Computed values

1. LiCu₂Si₃P₃S₃ [No. 157], carriers: electrons: HSE06 minimum vertical separation between the two lowest conduction bands near the CBM (HSE06, up to 5 eV) 0.40 eV
2. GaSO3Cl2F [P1]: r2SCAN+rVV10 mean atomic volume 19.8 A^3/atom
3. PaFe₄P₁₂ [No. 204]: r2SCAN ΔH_f -0.56 eV/atom
4. Ni₃BeSi₄(101̄4) slab [No. 166], ISPIN = 1: r2SCAN WF 4.87 eV
5. In₅SnIrSi₂O₈S [No. 79]: r2SCANh mean atomic volume 15.0 A^3/atom
6. Ge₄SiO₄Te₂Se₄ [No. 82]: r2SCAN ΔH_f -1.04 eV/atom
7. AgZnIn₄ [No. 125]: r2SCAN mean atomic volume 22.1 A^3/atom
8. SbBO₃ [No. 167]: r2SCAN volumetric mass density 4.88 g cm⁻³, E_hull (compound itself excluded from the hull) 179 meV atom⁻¹, cohesion energy 5.27 eV/atom
9. MgGaAsTe [No. 29]: r2SCAN+rVV10 volumetric mass density 4.51 g cm⁻³, E_hull (compound itself excluded from the hull) 80 meV atom⁻¹, cohesion energy 3.26 eV/atom
10. RbRaYWO₆ [No. 216], temperature: 900, bands: hse06, carriers: electrons, doping: 19: AMSET without the carriers' screening of phonons (r2SCAN's bands fitted to HSE06's, with spin-orbit coupling) AMSET-calculated electron mobility μ_e at 900 K 3 cm² V⁻¹ s⁻¹, AMSET-calculated n-type mobility at 900 K along the axis with the second-highest mobility 3 cm² V⁻¹ s⁻¹, Fröhlich scattering fraction for electrons in the impurity-free crystal at 900 K 100 %, Fröhlich scattering rate for electrons in the pristine material at 900 K 695.2 per ps, AMSET-calculated mobility at 900 K for an electron concentration of 10¹⁹ cm⁻³ 3 cm² V⁻¹ s⁻¹, n-type electrical conductivity from AMSET at a carrier density of 10¹⁹ cm⁻³ and T = 900 K 5 S/cm
11. K2Ti2O5 [C2/m], gap: HSE06, wavelength: 589, thickness: 500: r2SCAN with independent particles and HSE06's gap, at 589 nm refractive index at 589 nm (for photon energies below the direct gap) 1.86, birefringence Δn at 589 nm for a photon energy below the direct gap 0.139
12. Ca₂ZnC₆ [No. 164]: r2SCAN+rVV10 mean atomic volume 14.4 A^3/atom
13. CdZnS₂ [No. 115]: r2SCAN+rVV10 mean atomic volume 22.0 A^3/atom
14. Hf₂CoCuSn₂ [No. 122]: r2SCAN ΔH_f -0.45 eV/atom
15. molybdenum dichloride dioxide (MoO₂Cl₂) [No. 36]: r2SCAN mean atomic volume 21.8 A^3/atom
16. CuIn₅Se₈ [No. 111], bands: hse06, direction: fastest, kelvin: 300, field: 20, length: 50: ensemble Monte Carlo (on r2SCAN's valleys corrected by HSE06) maximum electron drift velocity 1.51 10⁷ cm/s, field required for 90% of maximum electron velocity 15 kV/cm, threshold field E_th for peak electron velocity 19 kV/cm, drop in electron drift velocity from its peak to its value at twice the peak field 27 %, electron drift velocity v_d at E = 20 kV/cm 1.50 10⁷ cm/s, average carrier energy for electrons under a 20 kV/cm applied field 0.297 eV
17. LiGaGe₂N₄ [No. 121]: r2SCAN+rVV10 shear modulus G 104 GPa, elastic modulus (E) 260 GPa
18. ScTi₂B₆(112̄1) slab [No. 191]: r2SCAN specific surface energy 2.99 J/m²
19. ZnInNS [No. 160]: HSE06 calculated direct gap E_g^dir 1.01 eV
20. ScMo(BO3)2 [R-3], temperature: 300: Boltzmann equation in r2SCAN+U (remark: without scattering by spins) κ_l,avg at T = 300 K from r²SCAN+U 22.8 W/mK, minimum over directions of the lattice thermal conductivity κ_l at 300 K from Boltzmann transport using r2SCAN with a Hubbard U correction 19.07 W/mK, ratio of maximum to minimum directional lattice thermal conductivity at 300 K from the Boltzmann transport equation with r2SCAN+U 1.29
21. Cu₃AuO₂(110) slab [No. 214]: r2SCAN+U (remark: may be polar) specific surface energy 0.84 J/m²
22. Ti₃N(213̄1) slab [No. 182]: r2SCAN specific surface energy 2.49 J/m²
23. Th3Sb4 [I-43d]: HSE06 calculated direct gap E_g^dir 0.58 eV, calculated fundamental gap including spin–orbit effects 0.09 eV
24. CoSc2RhTe2 [P-4m2]: r2SCAN with the gap of HSE06, with independent particles k (film, λ = 365 nm) 2.07, film refractive index at 365 nm 3.39
25. Ag₂MgGeS₄ [No. 121]: r2SCAN volumetric mass density 4.09 g cm⁻³, E_hull (compound itself excluded from the hull) 23 meV atom⁻¹, cohesion energy 3.53 eV/atom
26. Rb₄Ge₂Sb₂OS₇Br₂ [No. 1], gap: HSE06, wavelength: 193, period: 100, width: 30, height: 150: r2SCAN with the gap of HSE06, with independent particles film refractive index at 193 nm 2.04, k (film, λ = 193 nm) 1.23
27. InGeAsS [R3m]: HSE06 calculated direct gap E_g^dir 1.48 eV
28. SrBeI₄ [No. 62]: HSE06 calculated direct gap E_g^dir 4.28 eV, calculated fundamental gap including spin–orbit effects 4.21 eV
29. ZrNb₃O₆ [No. 148]: HSE06 calculated direct gap E_g^dir 2.22 eV, calculated fundamental gap including spin–orbit effects 1.95 eV, volumetric mass density 5.56 g cm⁻³, E_hull (compound itself excluded from the hull) -40 meV atom⁻¹
30. TlCu2SbS4 [Ama2], element: Tl: r2SCAN, harmonic RMS displacement of Tl along one axis at 298 K (r2SCAN) 0.172 Å
31. HfTi₂GeN [No. 63]: r2SCAN bulk modulus K 177 GPa
32. iridium ditelluride (IrTe₂) [No. 10], wavelength: 1550, thickness: 10: r2SCAN CIE b* 1, chroma 2, flat-surface solar absorptance 50 %, daylight transmittance at a film thickness of 10 nm 22 %, spectral bandwidth of optical hyperbolicity 0.00 eV, reflectivity difference ΔR between polarisations at λ = 1550 nm 28 points